Calculated properties

* VIrAl2 (Fm-3m): LDA min. optical phonon freq. at Γ (imag. as negative) 168.9 cm-1
* Cd1 Mg1 Se1 Te1 (Cc), (010) surface, 8.8 Å thick: HSE06 average nearest-neighbor distance ⟨dNN⟩ 2.617 angstrom, film thickness measured between the outermost atomic centers 7.218 angstrom, shortest interatomic contact 2.517 angstrom
* BaH4O2Br2 (C2/c), neutral H vacancy (site 1 of 2), 36-atom cell: LDA total spin moment ms of the cell 1 μ_B, highest spin magnetic moment among all atomic sites 0.495 μ_B
* stannite CZGeS, Au atom occupying a Ge lattice site (Au_{Ge}), substituted fraction x = 1/4: r²SCAN lattice parameter a 5.320 angstrom, lattice constant c 10.57 angstrom, doped-site bond distance d_avg, averaged over the 4 nearest neighbours 2.402 angstrom, relative change in volume per atom 0.952 %
* SbSeCl (P63mc), sheet, 1 layer: rVV10 calculated minimum vertical band gap 1.718 eV
* Al1 Fe5 Ti4 (P4/mmm): PBEsol DOS within ~0.2 eV of EF 0.449 states/eV per atom, modulus of rigidity (Hill average) 104.4 GPa, E_VRH 268.1 GPa, elastic modulus C11 397.2 GPa, elastic modulus C12 114.8 GPa, elastic modulus C13 109.8 GPa
* Ag1 Cu4 (C2/m), (001) surface, 4.1 Å thick: PBEsol DOS within ~0.2 eV of EF 0.298 states/eV per atom
* Al3 Cu1 Nd1 (I4mm), (100) surface, 4.2 Å thick: PBEsol total magnetic moment per atom 0.74 μ_B/atom
* Ag1 Cu3 S4 Se2 Sn2 (P1): PET-OMAD-S (machine-learned potential) formation enthalpy -0.30 eV/atom
* GaAl5Sb6 (R3), Cd substituting for Ga, 1 in 4: PBEsol (remark: doubtful) energy of substitution 0.64 eV
* Al1 C4 Hf1 Nb6 (P-6m2), neutral Hf on the Nb site (Hf_{Nb}) (site 2 of 3), 48-atom simulation cell, with respect to the elemental phases: r²SCAN formation energy E_f -0.44 eV
* Bi2Sb4Se4Te5 (P1), neutral Sb vacancy (site 2 of 4), 30-atom cell: HSE06+D3(BJ) calculated largest eigenvalue gap in the neighborhood of the Fermi level 0.505 eV, calculated gap between the highest occupied and lowest unoccupied levels 0.000 eV